Simulation summary

crystal  space group  system  method  remark  result
bare Ru(0001)  -  surface Ru atom (bonded to 9 Ru, and to Co of the adsorbate; level with the adsorbate-free surface's top heavy atom) beside reacted CoCp(CO)2 (split into C6H5CoO (on Ru) and CO (on Ru)), coverage 0.99 per nm²  r²SCAN on r²SCAN+rVV10 geometries  other products may be lower  ground-state Bader charge of Ru -0.04 e; Q_Bader of Ru (final state, incl. core-hole charge) -0.33 e
HfSiO4  I41/amd  B on Si's site, in its lowest form at each charge  HSEsol  not checked against measurements  acceptor level (0/−) above Ev 1.09 eV; pressure dependence of the (0/-1) level above EV, d(ET − EV)/dP -4 meV/GPa; rate of change with pressure of EC − ET for the (0/-1) level 26 meV/GPa
4H-SiC(11-20) covered with hydrogen except at the reacting site  -  band of the Si-H stretch of SiH3 bonded to C (the higher in wavenumber of 2 such; one mode per cell) at the reacting site after the step SiH4(g) → SiH3* + H* (at two bonded surface atoms (bare Si and bare C)), 1.1 nm² supercell  GGA-PBEsol  not checked against measurements; the product may have lower forms  integrated IR absorption intensity per cell, polarised along the surface normal 6.2 km/mol
Cl-capped silicon (100)-(2×1) surface, one Cl on each atom of the dimers  -  reaction Cl* + SiH3Cl → H* + SiH2Cl2, 1.18 nm² surface unit cell  rev-vdW-DF2//r²SCAN+rVV10  r2SCAN+rVV10 missed its lab check on barriers  ETS − EIS, with the adsorbed state as initial state (IS) 1.41 eV; ΔETS (vs. separated reactants) 1.22 eV